DFT results

With the study of adsorption in HSE06 (starting from r2SCAN's structures), we obtain for the Cu2ZnIn2S5 (010) surface in #8 an energy of sulfur adsorption with the Heyd–Scuseria–Ernzerhof (HSE06) functional of 0.49 eV. With the study of adsorption in HSE06 (starting from r2SCAN's structures), we obtain for the (010) surface of TaMoB3 in Cmcm an energy of sulfur adsorption with the Heyd–Scuseria–Ernzerhof (HSE06) functional of -1.87 eV. Calculations on the luzonite Ga0.75Al0.25As (100) surface in #215 with the study of adsorption in HSE06 (starting from r2SCAN's structures) yield an energy of sulfur adsorption with the Heyd–Scuseria–Ernzerhof (HSE06) functional of 0.21 eV. Calculations on the stannite Cu2ZnSiTe4 (001) surface with the study of adsorption in HSE06 (starting from r2SCAN's structures) yield an energy of sulfur adsorption with the Heyd–Scuseria–Ernzerhof (HSE06) functional of 0.74 eV.